We ran r²SCAN on r²SCAN+rVV10 geometries on substitutionally Nb-doped HfS<sub>2</sub> (P-3m1, 2.08% of Hf sites, 3.1×10²⁰ cm⁻³) (bulk layered crystal, periodic array of neutral dopants, at the undoped r2SCAN+rVV10 lattice, site symmetry 2/m, no spin-orbit coupling) (remark: not checked against measurements; another form is close in energy, and other methods may prefer it) and found that its calculated mean energy of the second-lowest majority-spin impurity band in the gap (above the valence band edge) is 1.24 eV, its calculated bottom of the second-lowest majority-spin impurity band in the gap (above the valence band edge) is 1.10 eV, its calculated top of the second-lowest majority-spin impurity band in the gap (above the valence band edge) is 1.34 eV, its filling of the second-lowest majority-spin impurity band in the gap is 0.0 %, its share on Nb of the second-lowest majority-spin impurity band in the gap is 53 % and its share on Nb's neighbors of the second-lowest majority-spin impurity band in the gap is 14 %.

When 4H-SiC (P63mc) with Zn on 2.78% of the C sites (1.3×10²¹ cm⁻³) (periodic array of neutral dopants, site beside 4 Si (hexagonal), at the undoped r2SCAN lattice, site symmetry 3m, no spin-orbit coupling) is calculated with HSE06 on r²SCAN geometries (remark: not checked against measurements; another form is close in energy, and other methods may prefer it), the calculated mean energy of the second-lowest majority-spin impurity band in the gap (above the valence band edge) is 1.53 eV, the calculated bottom of the second-lowest majority-spin impurity band in the gap (above the valence band edge) is 1.26 eV, the calculated top of the second-lowest majority-spin impurity band in the gap (above the valence band edge) is 1.87 eV, the filling of the second-lowest majority-spin impurity band in the gap is 100 %, the share on Zn of the second-lowest majority-spin impurity band in the gap is 27 % and the share on Zn's neighbors of the second-lowest majority-spin impurity band in the gap is 29 %.